Simulation summary

AgBrCl3Cs2Li (Pmm2) by MACE-MPA-0 (machine-learned potential) (remark: doubtful: the cell and its end members may not have kept one structure) -> energy of mixing from Cs2LiAgBr4 and Cs2LiAgCl4 in the P4mm structure 3.027 meV/atom